La<sub>2</sub>MgMnSe<sub>5</sub> in Cmc2<sub>1</sub> by r2SCAN meta-GGA → E<sub>form</sub> -1.82 eV atom⁻¹
Co<sub>2</sub>ScZr in P4/mmm by r2SCAN meta-GGA → E<sub>form</sub> -0.34 eV atom⁻¹
AuTi5N4 (gold titanium nitride) in R-3m, No. 166 by r2SCAN meta-GGA → E<sub>form</sub> -1.65 eV atom⁻¹
Cr<sub>2</sub>IrRh<sub>9</sub> in P4/mmm by r2SCAN meta-GGA → E<sub>form</sub> -0.10 eV atom⁻¹
KBiTe2O8 in C2/c by r2SCAN meta-GGA → E<sub>form</sub> -1.30 eV atom⁻¹
AlAuS<sub>2</sub> in Ibam by r2SCAN+rVV10 → E<sub>form</sub> -0.80 eV atom⁻¹
CaLa<sub>6</sub>Y in P4/mmm by r2SCAN meta-GGA → E<sub>form</sub> 0.01 eV atom⁻¹
TlSnIF2 in P2_1/m, No. 11 by r2SCAN+rVV10 → E<sub>form</sub> -1.72 eV atom⁻¹
C<sub>3</sub>Nb<sub>4</sub>P<sub>3</sub>V<sub>2</sub> in C2/c by r2SCAN meta-GGA → E<sub>form</sub> -0.82 eV atom⁻¹
Ga<sub>5</sub>Sc<sub>6</sub>Zn in Cmmm by r2SCAN meta-GGA → E<sub>form</sub> -0.61 eV atom⁻¹
ordered RbI<sub>0.25</sub>Br<sub>0.75</sub> in I4/mmm by r2SCAN+rVV10 → E<sub>form</sub> -1.90 eV atom⁻¹
Co<sub>3</sub>MnS<sub>4</sub> in P-43m by r2SCAN meta-GGA → E<sub>form</sub> -0.53 eV atom⁻¹
BaF<sub>6</sub>PdRb in Imma by r2SCAN meta-GGA → E<sub>form</sub> -2.76 eV atom⁻¹
Pd8InSe2 in Cm by r2SCAN meta-GGA → E<sub>form</sub> -0.28 eV atom⁻¹
As<sub>2</sub>Ba<sub>2</sub>Ga<sub>2</sub>P in C2/m by r2SCAN+rVV10 → E<sub>form</sub> -0.88 eV atom⁻¹
CaFe2F10 in Pc by r2SCAN+U → E<sub>form</sub> -2.61 eV atom⁻¹
AgUF6 in P42/mcm by r2SCAN+U → E<sub>form</sub> -3.13 eV atom⁻¹
CsH<sub>2</sub>InO<sub>8</sub>P<sub>2</sub> in P-1 by r2SCAN meta-GGA → E<sub>form</sub> -2.11 eV atom⁻¹
Al<sub>3</sub>Au<sub>2</sub>HfRhZr<sub>2</sub> in Amm2 by r2SCAN meta-GGA → E<sub>form</sub> -0.81 eV atom⁻¹
C<sub>31</sub>H<sub>34</sub>Co<sub>3</sub>O<sub>6</sub>P<sub>3</sub> in P1 by r2SCAN+rVV10 → E<sub>form</sub> -0.19 eV atom⁻¹
BF<sub>3</sub>S<sub>2</sub> in C2/c by r2SCAN+rVV10 → E<sub>form</sub> -1.95 eV atom⁻¹
BaCa<sub>2</sub>InRh in P4/mmm by r2SCAN meta-GGA → E<sub>form</sub> -0.40 eV atom⁻¹
BrF<sub>2</sub>GeRb in P2<sub>1</sub>/m by r2SCAN+rVV10 → E<sub>form</sub> -2.16 eV atom⁻¹
Na<sub>3</sub>O<sub>6</sub>Sr<sub>2</sub>Ta in C2/m by r2SCAN meta-GGA → E<sub>form</sub> -2.65 eV atom⁻¹
P<sub>2</sub>Pd<sub>3</sub>Sr in C2/m by r2SCAN meta-GGA → E<sub>form</sub> -0.82 eV atom⁻¹
HfRh<sub>5</sub>Zn<sub>4</sub> in P4/mmm by r2SCAN meta-GGA → E<sub>form</sub> -0.59 eV atom⁻¹
Cu<sub>4</sub>P<sub>3</sub>Y in P4/mmm by r2SCAN meta-GGA → E<sub>form</sub> -0.51 eV atom⁻¹
PdAu14In in Amm2 by r2SCAN meta-GGA → E<sub>form</sub> -0.07 eV atom⁻¹
S<sub>8</sub>SbV<sub>4</sub> in F-43m by r2SCAN meta-GGA → E<sub>form</sub> -0.95 eV atom⁻¹
Ga<sub>2</sub>S<sub>4</sub>Sn in Cccm by r2SCAN meta-GGA → E<sub>form</sub> -0.69 eV atom⁻¹
F<sub>6</sub>InSn in Fm-3m by r2SCAN meta-GGA → E<sub>form</sub> -2.58 eV atom⁻¹
BiLaMgSn in Pmmm by r2SCAN+rVV10 → E<sub>form</sub> -0.61 eV atom⁻¹